Si₂H₆ adsorbed on Ge(100)-(2×1) with one OH and one H per dimer, all OH on the same side of the row, coverage 0.78 per nm², intact; rev-vdW-DF2//r2SCAN+rVV10 (remark: not checked against measurements; at best metastable, as a reacted form is lower in r2SCAN+rVV10); adsorption energy (negative if bound): -0.43 eV